When sulfur at the nitrogen position (SN) in AlN (charge 0, spin 1/2, about Cs symmetry, nucleus: Al with 4 N at 1.90 to 1.93 Å, 2.66 Å from the atom with the most spin, mean of 2 alike) is calculated with DD-PBE0 on HSE06 geometries, the ²⁷Al quadrupolar coupling constant is 2.04 MHz and the Voronoi spin population of the atom is 0.117 electrons. When Re on Al's site in alpha-Al2O3 (space group R-3c) (charge +1, spin 3/2, about C3 symmetry, nucleus: Al with 6 O at 1.85 to 1.98 Å, 3.53 Å from the atom with the most spin, mean of 3 alike) is calculated with r2SCAN on HSE06 geometries (remark: the sign means little, as η is near 1), the ²⁷Al quadrupolar coupling constant is -1.37 MHz.